First-principles data

* amorphous InGaZnO<sub>4</sub> cooled from the melt at 3 K/ps, Zn atom (neighbours O at 1.94, 1.94, 1.99 and 2.05 Å; H at 2.13 Å; nearest metal Zn at 2.81 Å; 2.13 Å from the defect) at interstitial H (charge 0; as H on metal; nearest metals Zn at 1.8 Å, Zn at 2.1 Å, In at 2.6 Å, Zn at 2.8 Å and In at 3.1 Å): r²SCAN (remark: a learned potential made the glass; the structure isn't a minimum in HSE06; this form is never the stable one in HSE06) s-orbital spin population in the atom's PAW sphere -0.006 electrons, p-projected spin density integrated over the atomic PAW sphere -0.005 electrons, on-site d spin population (PAW sphere) 0.018 electrons
* a-InGaZnO (In:Ga:Zn = 2:1:3), O atom (neighbours Ga at 1.86 Å (which has 3 O), In at 2.14 Å (5 O), In at 2.16 Å (6 O); 2.9 Å from the defect) at an O vacancy (charge +1; the missing O was bonded to 1 In, 1 Ga and 2 Zn; nearest metals Ga at 1.8 Å, Zn at 2.2 Å, Zn at 2.3 Å, In at 2.5 Å and Zn at 3.5 Å): r²SCAN (remark: a learned potential made the glass; this form is never the stable one in HSE06) s-orbital spin population in the atom's PAW sphere 0.004 electrons, p-projected spin density integrated over the atomic PAW sphere 0.040 electrons
* amorphous Ga2O3, O atom (neighbours Ga at 1.84 Å (which has 3 O), Ga at 1.94 Å (5 O), Ga at 1.99 Å (6 O); 2.9 Å from the defect) at an O vacancy (charge +1; the missing O was bonded to 3 Ga; nearest metals Ga at 1.6 Å, Ga at 1.9 Å, Ga at 2.3 Å, Ga at 3.0 Å and Ga at 3.7 Å): HSE06 on r2SCAN geometries (remark: a learned potential made the glass; this form is never the stable one in HSE06) s-orbital spin population in the atom's PAW sphere 0.005 electrons, p-projected spin density integrated over the atomic PAW sphere 0.048 electrons
* amorphous gallium zinc oxide with an atomic Ga:Zn ratio of 5:1, H atom (neighbours Ga at 2.02 Å (which has 4 O); nearest O at 1.88 and 2.27 Å) with the most spin in its sphere at interstitial H (charge 0; as H on metal; nearest metals Ga at 2.0 Å, Ga at 2.4 Å, Ga at 2.9 Å, Ga at 3.0 Å and Ga at 3.0 Å): r²SCAN (remark: a learned potential made the glass; this form is never the stable one in HSE06) s-orbital spin population in the atom's PAW sphere 0.296 electrons
* amorphous gallium zinc oxide with an atomic Ga:Zn ratio of 2:1, Ga atom (neighbours O at 1.81, 1.82, 1.85 and 1.91 Å; nearest metal Zn at 3.08 Å; 3.66 Å from the defect) at an O vacancy (charge +1; the missing O was bonded to 1 Ga and 2 Zn; nearest metals Zn at 1.5 Å, Ga at 2.0 Å, Zn at 2.8 Å, Ga at 3.0 Å and Zn at 3.1 Å): r²SCAN (remark: a learned potential made the glass; this form is never the stable one in HSE06) s-orbital spin population in the atom's PAW sphere 0.002 electrons, p-projected spin density integrated over the atomic PAW sphere 0.002 electrons, on-site d spin population (PAW sphere) 0.001 electrons
* amorphous gallium zinc oxide with an atomic Ga:Zn ratio of 1:1, O atom (neighbours Ga at 1.87 Å (which has 3 O), Ga at 1.90 Å (5 O), Zn at 1.99 Å (5 O), Zn at 2.44 Å (4 O); 2.66 Å from the defect) at an O vacancy (charge +1; the missing O was bonded to 1 Ga and 2 Zn; nearest metals Ga at 1.5 Å, Zn at 2.1 Å, Zn at 2.2 Å, Ga at 2.9 Å and Ga at 3.2 Å): HSE06 on r2SCAN geometries (remark: a learned potential made the glass; this form is never the stable one in HSE06) s-orbital spin population in the atom's PAW sphere 0.010 electrons, p-projected spin density integrated over the atomic PAW sphere 0.089 electrons
* amorphous Ga-Zn oxide (Ga:Zn = 1:5), Zn atom (neighbours O at 1.93, 1.98, 1.98 and 1.99 Å; nearest metal Zn at 2.89 Å; 4.16 Å from the defect) at interstitial H (charge 0; as H on metal; nearest metals Zn at 1.7 Å, Zn at 1.8 Å, Zn at 3.1 Å, Zn at 3.3 Å and Ga at 3.3 Å): LAK on r2SCAN geometries (remark: a learned potential made the glass; the structure isn't a minimum in HSE06; this form is never the stable one in HSE06) s-orbital spin population in the atom's PAW sphere -0.004 electrons, p-projected spin density integrated over the atomic PAW sphere 0.001 electrons, on-site d spin population (PAW sphere) 0.019 electrons